Calculated properties

Calculations on intermetallic ZrCoGa<sub>2</sub> (Cmcm) with LDA yield an average DOS within approximately ±0.2 eV of the Fermi level of 0.523 states/eV per atom.